Simulation summary

compound & space group & system & functional & remark & energy of the lowest plasmon for the best-conducting or the mean polarisation [eV] \\
\hline
monoclinic Cu2 S2 Te1 & No. 12 & - & r²SCAN+rVV10, for the best-conducting or the mean polarisation & above a zero of ε1 at 0.81 eV that is too damped to count & 18.82 \\
monoclinic Co4 Fe5 Ge1 & No. 12 & - & r²SCAN, for the best-conducting or the mean polarisation & above a zero of ε1 at 6.71 eV that is too damped to count & 16.52 \\
Zr4Pd2N & Fd-3m & wavelength: 633, thickness: 10 & r²SCAN, for the best-conducting or the mean polarisation & above a zero of ε1 at 0.37 eV that is too damped to count & 12.91 \\
β-diniobium nitride & - & - & r²SCAN+rVV10, for the best-conducting or the mean polarisation & above a zero of ε1 at 0.79 eV that is too damped to count & 14.48 \\
tetragonal Bi1 Nb1 Ti2 & No. 131 & - & r²SCAN+rVV10, for the best-conducting or the mean polarisation & above a zero of ε1 at 1.17 eV that is too damped to count & 18.37 \\
Sc4Pt3Al16 & P4/mmm & - & r²SCAN, for the best-conducting or the mean polarisation & above a zero of ε1 at 0.60 eV that is too damped to count & 16.16 \\
TiW & Cmmm & wavelength: 555, thickness: 200 & PBEsol, for the best-conducting or the mean polarisation & above a zero of ε1 at 2.32 eV that is too damped to count & 10.06 \\
tetragonal Al2 Cu5 Pd1 & No. 123 & - & r²SCAN, for the best-conducting or the mean polarisation & above a zero of ε1 at 4.89 eV that is too damped to count & 15.96 \\
tetragonal Hf1 N1 Nb1 & No. 129 & - & r²SCAN, for the best-conducting or the mean polarisation & above a zero of ε1 at 2.48 eV that is too damped to count & 15.47 \\
trigonal Cu1 Sb3 Sn2 & No. 156 & - & r²SCAN+rVV10, for the best-conducting or the mean polarisation & - & 14.57 \\
Zr3Si & P42/n & - & r²SCAN, for the best-conducting or the mean polarisation & above a zero of ε1 at 2.76 eV that is too damped to count & 17.16 \\
orthorhombic Cu2 Te3 & No. 51 & wavelength: 633, thickness: 10 & r²SCAN, for the best-conducting or the mean polarisation & above a zero of ε1 at 1.58 eV that is too damped to count & 16.35 \\
Na8Cd & I4/mmm & - & r²SCAN+rVV10, for the best-conducting or the mean polarisation & - & 6.67 \\
tetragonal Sn1 Tc2 Ti3 & No. 123 & - & r²SCAN, for the best-conducting or the mean polarisation & above a zero of ε1 at 0.45 eV that is too damped to count & 15.74 \\
orthorhombic La1 Ni2 Si1 & No. 63 & - & r²SCAN, for the best-conducting or the mean polarisation & above a zero of ε1 at 5.84 eV that is too damped to count & 13.61 \\
hexagonal P4 Rh6 Sc1 & No. 174 & - & r²SCAN+rVV10, for the best-conducting or the mean polarisation & above a zero of ε1 at 0.89 eV that is too damped to count & 21.85 \\